With HSE12s, we obtain for LiInMn2Sn2 (space group Imma, #74) a calculated band gap of 0.00 eV.
Calculations on Cs3RbAuBr3 (space group Amm2, #38) with PET-OMat-S (machine-learned potential) yield a shear modulus (Hill average) of 5.10 GPa, a Young's modulus (Hill average) of 13.07 GPa, a highest zone-centre vibration of the computed cell of 80.74 cm⁻¹, an energy of mixing from Cs4AuBr3 and Rb4AuBr3 in the Cmmm structure of 3.066 meV/atom, a Poisson's ratio (Hill average) of 0.282 and a longitudinal speed of sound in a polycrystal of 2.077 km/s.